DFT results

tetragonal Cs3ZnCl5 in I4/mcm, no. 140, uniaxially strained by +0.5% along [100] by HSE06@PBE -> calculated smallest direct gap 5.855 eV
cubic Si3Ge5 in P-43m, no. 215 by DFT-HSE06 -> calculated smallest direct gap 1.093 eV
beta-GaN by DFT-PBE -> calculated smallest direct gap 1.544 eV [lab value: band gap = 3.3 eV (zincblende, low temperature)]
cubic TlCl in Fm-3m, no. 225 by GLLB-SC -> calculated smallest direct gap 4.641 eV [lab value: TlCl (CsCl structure, Pm-3m): smallest direct gap = 3.41 eV (4.2 K, X6+ to X6-)]